Simulation summary

Calculations on YF₃ (yttrium fluoride) (space group I4̄, #82) with r²SCAN yield a formation energy of -4.39 eV atom⁻¹. In the lab, YF3 (Pnma) shows a formation enthalpy of -1718.8 kJ/mol (298 K).
Calculations on Sc₄Ce₃O₁₂ (space group R3, #146) with r²SCAN yield a formation energy of -3.69 eV atom⁻¹.
With PBE0, we obtain for CsSbF₆ (cesium hexafluoroantimonate) (space group F4̄3m, #216) a total magnetic moment per atom of 0.00 Bohr magnetons per atom.
With r²SCAN, we obtain for ZnCuTlS₂ (space group I4̄m2, #119) a calculated density of 6.52 g/cm^3 and a cohesion energy of 3.21 eV atom⁻¹.
Calculations on LaOI (lanthanum oxyiodide) (space group P4/nmm, #129) with r²SCAN yield a calculated density of 5.65 g/cm^3 and a cohesion energy of 5.75 eV atom⁻¹.
Calculations on InAg₃Cs₂Te₄ (space group P4₂/mcm, #132) with r2SCAN+rVV10 yield an average volume per atom of 32.8 A^3/atom.
Calculations on Re₄GdGeSi (space group P2/m, #10) with r²SCAN yield an average volume per atom of 16.4 A^3/atom.
With HSE06+D3, we obtain for Mg(ClO₄)₂·2H₂O (space group P1̄, #2) a total magnetic moment per atom of 0.00 Bohr magnetons per atom.
Calculations on ThBiBaCsO₆ (space group F4̄3m, #216) with HSE06 yield a computed band gap of 3.16 eV.
Calculations on MoMn₂O₅ (space group I4₁/amd, #141) with r2SCAN+U yield a formation energy of -1.95 eV atom⁻¹.
With GW (G0W0@HSE06), we obtain for BiSrCs (space group P4/nmm, #129) (start: HSE06) a computed band gap of 1.94 eV.
Calculations on ULu₂CaN₄ (space group I4/mmm, #139) with r²SCAN yield an average volume per atom of 13.9 A^3/atom.
With r2SCAN+U+rVV10, we obtain for Cr2VO3(OH)3 (space group P212121) a total magnetic moment per atom of 0.00 Bohr magnetons per atom.
Calculations on LiAcZrO4 (space group P4/nmm) with HSE06 yield a computed band gap of 4.84 eV.
With r2SCAN+rVV10, we obtain for Tl3B2Cl9 (space group P-1) a computed band gap of 2.61 eV.
Calculations on Ba2Eu2Bi2O (space group I4/mmm) with r2SCAN+U, with Eu²⁺ and U = 5 eV yield a lowest empty 4f level in r2SCAN+U of 9.1 eV and a highest filled 4f level in r2SCAN+U of -1.2 eV.